Computed values

| formula | system | theory | remark | result |
|---|---|---|---|---|
| m-HfO2(-111) with surface hydroxyls present as bridging OH (2.3 nm⁻²) and terminal OH (2.3 nm⁻²) | reaction O-H* + MoO2Cl2 → O-MoO2Cl* + HCl at a full inhibitor layer of (dimethylamino)trimethylsilane (bound by SiMe3(NMe2) + H* → SiC3H9* + C2H7N; 3.1 per nm²), less one molecule per cell,, 1.31 nm² supercell, gas pressure 10 Pa | transition-state theory on optB88-vdW//r2SCAN+rVV10 | not checked against measurements; a lower path may exist; from a constrained structure, not a true saddle; the reference layer relaxed to a lower form; the top may be a constrained point on the way into the layer; with estimated vibrations | Arrhenius Ea of the reaction from the adsorbed state at 400 °C 1.53 eV; lg(k/s⁻¹) for the reaction starting from the adsorbed state, 400 °C 1.3; log10(k_rev/s⁻¹) at 400 °C 6.9; log10 of the reactive sticking coefficient at 400 °C -3.5 |
| TiN (100), bare | reaction Cu(dmap)2 → Cu(dmap)* + dmap* (Cu(dmap)2 = bis(1-dimethylamino-2-propoxo)copper), A = 1.78 nm² per cell | optB88-vdW//r2SCAN+rVV10 | not checked against measurements; a structure isn't fully relaxed | ΔE, separated reactants → adsorbed products -4.14 eV |
| model ruthenium native oxide, disordered RuO2 on Ru(0001), OH density 3.8 per nm² | reaction O-H* + Mo(NtBu)2(NMe2)2 → O-Mo(NtBu)2(NMe2)* + HNMe2 (Mo(NtBu)2(NMe2)2 = bis(tert-butylimido)bis(dimethylamido)molybdenum), A = 1.57 nm² per cell | RPBE//r2SCAN+rVV10 | r2SCAN+rVV10 missed its lab check on barriers; a lower path may exist; its electronic state is in doubt; one patch of a glass that a learned potential made | ETS − E(separated reactants) 1.12 eV |
| distorted bare cubic TaN(100) surface | bis(ethylbenzene)molybdenum adsorbed, A = 1.54 nm² per cell | r2SCAN+rVV10 | not checked against measurements; a structure isn't fully relaxed; the adsorbed molecule has a nearly broken bond; the ideal slab's distortion is peculiar to this cell | E_ads of the molecule (negative = bound) -1.65 eV |
| bare Cu(110) | MoO2Cl2 adsorbed on a full inhibitor layer of (dimethylamino)trimethylsilane (bound by SiMe3(NMe2) → SiC5H14N* + ½ H2; 1.9 per nm²), 1.08 nm² cell, gas at 10 Pa | transition-state theory on optB88-vdW//r2SCAN+rVV10 | not checked against measurements; with estimated vibrations | log10 of the equilibrium site occupancy (fraction of sites) by the intact molecule at 400 °C, neglecting reactions -2.6 |
| hydroxylated hexagonal La2O3(0001) (10.0 OH/nm²) | MoCl5 adsorbed, 1.20 nm² supercell, gas pressure 10 Pa | transition-state theory on r2SCAN+rVV10 | not checked against measurements; includes a rearrangement of the surface; the slab has a lower form; the surface has many forms, and lower ones may exist | log10 of the equilibrium site occupancy (fraction of sites) by the intact molecule at 250 °C, neglecting reactions 0.0 |
| H-terminated Si0.5Ge0.5(100)-(2×1) (one H per dimer atom) | reaction Ge-H* + RuO4 → Ge-(RuO4·H)*, 1.22 nm² supercell, gas pressure 10 Pa | transition-state theory on HSE06-D3(BJ)//r2SCAN+rVV10 | r2SCAN+rVV10 missed its lab check on sticking probabilities; a lower, reacted state exists; one random arrangement of the alloy; with estimated vibrations | lg(k/s⁻¹) for the reaction starting from the adsorbed state, 250 °C 12.1 |
| amorphous Si3N4 with 4.3 NH2 and 4.3 NH per 100 Å² of surface | reaction Ru(tmm)(CO)3 → Ru(tmm)(CO)2* + CO (Ru(tmm)(CO)3 = tricarbonyl(trimethylenemethane)ruthenium) at a full inhibitor layer of 1,2-ethanedithiol (bound by ethanedithiol + NH2* → C2H5S2* + NH3; 3.4 per nm²), less one molecule per cell,, A = 1.16 nm² per cell | optB88-vdW//r2SCAN+rVV10 | not checked against measurements; an unconfirmed saddle; its edge-sharing tetrahedra may be unusually reactive; one patch of a glass that a learned potential made; the reference layer relaxed to a lower form; the slab has a lower form | ETS − E(separated reactants) 1.07 eV; ΔETS = ETS(with inhibitor) − ETS(without inhibitor), best site on each surface 0.36 eV |
| GaN(0001) with three OH and one H2O per four surface Ga atoms | reaction O-H* + Ru(tmm)(CO)3 → O-Ru(CO)3(tmm·H)* (Ru(tmm)(CO)3 = tricarbonyl(trimethylenemethane)ruthenium), A = 1.05 nm² per cell | rev-vdW-DF2//r2SCAN+rVV10 | r2SCAN+rVV10 missed its lab check on barriers; other bonds change too; the polar slab has an unscreened field; the slab has a lower form | reaction barrier from the adsorbed state 1.35 eV; ETS − E(separated reactants) 0.94 eV |
| clean W(110) | reaction SiH2(NEt2)2 → SiH(NEt2)2* + H* (SiH2(NEt2)2 = bis(diethylamino)silane) at a full inhibitor layer of aniline (bound by aniline → C6H6N* + ½ H2; 2.7 per nm²), less one molecule per cell,, 1.48 nm² supercell, gas pressure 10 Pa | transition-state theory on optB88-vdW//r2SCAN+rVV10 | not checked against measurements; an unconfirmed saddle; assumes that the H is carried off; with estimated vibrations | lg(r_net / s⁻¹) per site, competing pathways excluded, T = 150 °C 4.3; lg(r_net / s⁻¹) per site, competing pathways excluded, T = 250 °C 4.2; lg(r_net / s⁻¹) per site, competing pathways excluded, T = 350 °C 4.2 |
| methylated a-SiO2 slab modeling SiOCH, bearing 2.8 Si-CH3 groups and 1.4 OH groups per nm² | reaction [C9H17N2]* + Ru(tmm)(CO)3 → [C9H17N2]Ru(tmm)(CO)2* + CO (Ru(tmm)(CO)3 = tricarbonyl(trimethylenemethane)ruthenium) at a full inhibitor layer of 1,3-diisopropylimidazol-2-ylidene (bound by IiPr + H* → C9H17N2*; 0.7 per nm²), A = 1.45 nm² per cell | r2SCAN+rVV10 | not checked against measurements; a higher saddle may lie on the way; from a constrained structure, not a true saddle; one patch of a glass that a learned potential made; the slab may have a lower form | ETS − E(separated reactants) 1.98 eV; reaction barrier from the adsorbed state 2.54 eV |
| bare Pt(111) | tetrakis(dimethylamido)hafnium adsorbed on a full inhibitor layer of pyridine (bound by pyridine → C5H4N* + ½ H2; 4.2 per nm²), 1.67 nm² cell | optB88-vdW//r2SCAN+rVV10 | not checked against measurements | E_ads of the molecule (negative = bound) -0.87 eV |
| amorphous Al2O3 with 7.2×10¹⁴ OH/cm² | reaction [C8H18O3P]H* + MoCl5 → [C8H18O3P]MoCl4* + HCl at a full inhibitor layer of octylphosphonic acid (bound by OctPO3H2 → OctPO3H2*; 4.5 per nm²), 1.11 nm² supercell, gas pressure 10 Pa | transition-state theory on HSE06-D3(BJ)//r2SCAN+rVV10 | not checked against measurements; a chelated product may be lower; from a constrained structure, not a true saddle; one patch of a glass that a learned potential made; the reference layer relaxed to a lower form; the slab has a lower form; with estimated vibrations | lg(r_net / s⁻¹) per site, competing pathways excluded, T = 250 °C -24.7; lg(r_net / s⁻¹) per site, competing pathways excluded, T = 400 °C -19.7; lg(r_net / s⁻¹) per site, competing pathways excluded, T = 550 °C -16.5 |
| Ru(0001), with a full layer of H in fcc hollows | reaction MoOCl4 → MoCl4* + O*, 1.01 nm² cell, gas at 10 Pa | transition-state theory on r2SCAN+rVV10 | this method missed its lab check on sticking probabilities; another reaction may be faster; crowded by its periodic images; the adsorbed molecule is an ion; with estimated vibrations | log₁₀ of the Arrhenius prefactor for the surface reaction starting from the adsorbed state, in s⁻¹, at 250 °C 12.6; lg(k/s⁻¹) for the reaction starting from the adsorbed state, 250 °C -4.0 |
| Mo native oxide, modeled as a-MoO3 with 4.1 OH/nm² | reaction Mo(PhEt)2 → C16H19Mo* + H* (by C-H scission; Mo(PhEt)2 = bis(ethylbenzene)molybdenum), 1.46 nm² supercell, gas pressure 10 Pa | transition-state theory on HSE06-D3(BJ)//r2SCAN+rVV10 | r2SCAN+rVV10 missed its lab check on sticking probabilities; a higher saddle may lie on the way; a lower path may exist; one patch of a glass that a learned potential made; with estimated vibrations | lg(k/s⁻¹) for the reaction starting from the adsorbed state, 250 °C -10.2 |
| clean Co(0001) | reaction MoCl5 → MoCl4* + Cl* at a full inhibitor layer of butylphosphonic acid (bound by BuPO3H2 → PC4H10O3* + ½ H2; 5.4 per nm²), 1.47 nm² supercell, gas pressure 10 Pa | transition-state theory on optB88-vdW//r2SCAN+rVV10 | not checked against measurements; a surface atom is drawn up, over an unknown barrier; an upper limit; from a constrained structure, not a true saddle; the adsorbed precursor is ionized, so this holds only at about one per cell; the final products' energy is unknown; the true top may be higher; with estimated vibrations | lg(r_net / s⁻¹) per site, competing pathways excluded, T = 250 °C -34.5; lg(r_net / s⁻¹) per site, competing pathways excluded, T = 400 °C -27.0; lg(r_net / s⁻¹) per site, competing pathways excluded, T = 550 °C -22.2 |
| wz-CoO(0001) with 5.7 bridging OH nm⁻², as a model of the native oxide on cobalt | Hf(NO3)4 adsorbed, 1.40 nm² supercell, gas pressure 10 Pa | transition-state theory on r2SCAN+rVV10 | not checked against measurements; includes a rearrangement of the surface; the adsorbed molecule has a nearly broken bond | log10 of the equilibrium site occupancy (fraction of sites) by the intact molecule at 250 °C, neglecting reactions 0.0 |
| NH2/H-terminated Si(100)-(2×1) (one of each per dimer, all NH2 on the same side of the dimer row) | reaction Si-H* + Ru(tmm)(CO)3 → Si-Ru(CO)3(tmm·H)* (Ru(tmm)(CO)3 = tricarbonyl(trimethylenemethane)ruthenium) at a full inhibitor layer of butanethiol (bound by BuSH + NH2* → C4H9S* + NH3; 3.4 per nm²), A = 1.18 nm² per cell | rev-vdW-DF2//r2SCAN+rVV10 | not checked against measurements | ΔE, separated reactants → adsorbed products 0.45 eV |
| Si(100)-(2×1), with one NH2 and one H on each dimer, and every NH2 on the same side of the row versus amorphous SiO2 with 4.1 OH per nm² | initial uptake of tetrakis(ethylmethylamido)hafnium with no inhibitor, precursor at 10 Pa | transition-state theory on ωB97M-V//r2SCAN+rVV10 (no better than guessing on published processes) | r2SCAN+rVV10 missed its lab check on sticking probabilities; first steps on ideal surfaces, not a film's selectivity; one patch of a glass that a learned potential made; the slab has a lower form; this approach missed its lab check on selectivity; uptake on SiO2 may be too high | log₁₀ uptake-rate ratio, nitrided Si to SiO2, at 150 °C -0.7; log₁₀ uptake-rate ratio, nitrided Si to SiO2, at 250 °C -2.2; log₁₀ uptake-rate ratio, nitrided Si to SiO2, at 350 °C -3.3 |
| NiAl (110), bare | reaction Ru(tmm)(CO)3 → C7H5O3Ru* + H* (by C-H scission; Ru(tmm)(CO)3 = tricarbonyl(trimethylenemethane)ruthenium), A = 0.92 nm² per cell | rev-vdW-DF2//r2SCAN+rVV10 | r2SCAN+rVV10 missed its lab check on barriers; a higher saddle may lie on the way | ETS − E(separated reactants) -0.40 eV |
| hydroxylated wurtzite ZnO(0001), with 5.6 bridging OH per nm² | reaction MoCl5 → MoCl4* + Cl* at a full inhibitor layer of aniline (bound by aniline + OH* → C6H6N* + H2O; 4.9 per nm²), 1.44 nm² cell | r2SCAN+rVV10 | not checked against measurements; a structure isn't fully relaxed; from a constrained structure, not a true saddle; the adsorbed precursor is ionized, so this holds only at about one per cell; the polar slab has an unscreened field | reaction barrier from the adsorbed state 7.18 eV |
| H-terminated 4H-SiC(0001) (one H per surface Si atom) | reaction Ru(tmm)(CO)3 → Ru(tmm)(CO)2* + CO (Ru(tmm)(CO)3 = tricarbonyl(trimethylenemethane)ruthenium), A = 0.98 nm² per cell | ωB97M-V//r2SCAN+rVV10 | r2SCAN+rVV10 missed its lab check on barriers; on the hexagonally stacked one of this polytype's two terraces | reaction barrier from the adsorbed state 2.08 eV; ETS − E(separated reactants) 1.66 eV |
| AlN(0001) with 0.75 ML NH2 and 0.25 ML NH3 on the surface Al atoms, after the reaction N-H* + MoOCl4 → N-MoOCl3* + HCl | reaction MoOCl3* + H2 → MoHOCl2* + HCl, 1.00 nm² supercell, gas pressure 10 Pa | transition-state theory on HSE06-D3(BJ)//r2SCAN+rVV10 | not checked against measurements; the polar slab has an unscreened field; the precursor's own reaction is doubtful | log10(k_rev/s⁻¹) at 250 °C 7.1; Ea for desorption of the gaseous product (Arrhenius, 250 °C) 0.35 eV; common logarithm of k_des in s⁻¹ for the volatile product at 250 °C 11.7; log10 of the reactive sticking coefficient at 250 °C -11.2 |
| amorphous Si2N2O surface model with NH2, OH and NH groups at respective areal densities of 1.7, 3.4 and 3.4 nm⁻² | reaction N-H* + Ru(PhEt)(Et-chd) → N-Ru(PhEt)(Et-chd·H)* (Ru(PhEt)(Et-chd) = (1-ethyl-1,4-cyclohexadiene)(ethylbenzene)ruthenium), A = 1.18 nm² per cell | optB88-vdW//r2SCAN+rVV10 | r2SCAN+rVV10 missed its lab check on barriers; a lower path may exist; its edge-sharing tetrahedra may be unusually reactive; one patch of a glass that a learned potential made; the slab has a lower form | reaction barrier from the adsorbed state 1.73 eV; ETS − E(separated reactants) 0.56 eV |
| Ge(100)-(2×1), with one H on each dimer atom | reaction Ge-H* + SiHCl3 → Ge-Cl* + SiH2Cl2, 1.28 nm² cell | HSE06-D3(BJ)//r2SCAN+rVV10 | r2SCAN+rVV10 missed its lab check on barriers | reaction barrier from the adsorbed state 1.37 eV; ETS − E(separated reactants) 0.90 eV |
| hydroxylated monoclinic ZrO2(-111), with 4.5 bridging OH per nm², carrying the product of Mo(PhEt)2 → Mo(PhEt)* + PhEt | H2 adsorbed, A = 1.33 nm² per cell | transition-state theory on optB88-vdW//r2SCAN+rVV10 | not checked against measurements; the precursor's own reaction is doubtful | Arrhenius activation energy Ea,des for desorption of the intact molecule, T = 250 °C 0.11 eV; log10[k_des,mol (s⁻¹)] at 150 °C 12.6; log10[k_des,mol (s⁻¹)] at 250 °C 12.8; log10[k_des,mol (s⁻¹)] at 350 °C 13.0; log10[k_des,mol (s⁻¹)] at 450 °C 13.1 |
| clean Mo(110) | reaction [C6H6N]* + MoF6 → F* + [C6H6N]MoF5* at a full inhibitor layer of aniline (bound by aniline → C6H6N* + ½ H2; 2.6 per nm²), 1.54 nm² supercell, gas pressure 10 Pa | transition-state theory on r2SCAN+rVV10 | not checked against measurements; each molecule is taken to wait as the bound ion; the adsorbed precursor is ionized, so this holds only at about one per cell; with estimated vibrations | log₁₀ of the Arrhenius prefactor for the surface reaction starting from the adsorbed state, in s⁻¹, at 400 °C 12.3; lg(k/s⁻¹) for the reaction starting from the adsorbed state, 400 °C 6.9 |
| Cu2O(100) with 5.6 bridging OH/nm² (model of native copper oxide) | reaction HfCl4 → HfCl4* (between the inhibitors) at a full inhibitor layer of 3-hexyne (bound by hexyne + H* → C6H11*; 2.8 per nm²), 1.43 nm² supercell, gas pressure 10 Pa | transition-state theory on optB88-vdW//r2SCAN+rVV10 | not checked against measurements; a lower path may exist; from a constrained structure, not a true saddle; the top may be a constrained point on the way into the layer; with estimated vibrations | lg(r_net / s⁻¹) per site, competing pathways excluded, T = 150 °C -1.0; lg(r_net / s⁻¹) per site, competing pathways excluded, T = 250 °C -0.9; lg(r_net / s⁻¹) per site, competing pathways excluded, T = 350 °C -1.3 |